Compound & Case & Method & Remark & Nearest-neighbor distance from the molecule's Ru to surface H [Å] & Total Bader charge of the adsorbed molecule [e] \\
\hline
amorphous TiO₂ surface with an OH density of 4.1 nm⁻² & bis(2,4-dimethylpentadienyl)ruthenium adsorbed, in-plane cell area 1.46 nm² & r2SCAN+rVV10 & one patch of a glass that a learned potential made & 2.64 & 0.09 \\
OH/NH-covered β-Si₃N₄(0001), with 6.0 OH nm⁻² and 6.0 NH nm⁻² & bis(2,4-dimethylpentadienyl)ruthenium adsorbed, in-plane cell area 1.50 nm² & r2SCAN+rVV10 & the slab has a lower form & 2.65 & 0.06 \\
amorphous SiO2 with 4.1 OH per nm² & bis(cyclopentadienyl)ruthenium adsorbed, 1.45 nm² cell & r2SCAN+rVV10 & one patch of a glass that a learned potential made; the slab has a lower form & 2.59 & 0.10 \\